Computed values

[rev-vdW-DF2] Ir(CH2CHCH2)3* dissociation to Ir(CH2CHCH2)2(CH2CCH2)* + H* on CO/Ir(111) with 5.6 CO species/nm², A = 1.61 nm² (remark: this method missed its lab check on clean surfaces' barriers; the barrier may be too low, as DFT didn't follow the whole path; it binds differently on the clean surface): TS energy shift, covered minus clean surface, gas-referenced = 0.38 eV